{"compound": "Mn2Co5Sb", "space_group": "P4/mmm", "system": "transition: Curie", "method": "PBE linear response, mean field", "MFA Curie temperature from linear-response Jij [K]": 1399}
{"compound": "Sr2CrRuO6", "space_group": "P63mc", "system": "transition: Curie", "method": "r2SCAN linear response, mean field", "MFA Curie temperature from linear-response Jij [K]": 1117}